Calculated properties

FeNiB [Fmmm], start: r²SCAN
functional: G₀W₀@r²SCAN
quasiparticle renormalization factor Z at EF from G₀W₀ on top of r²SCAN: 0.63
band narrowing at EF from r2SCAN to G0W0: 17 %
occupied quasiparticle bandwidth from one-shot GW on r2SCAN: 13.64 eV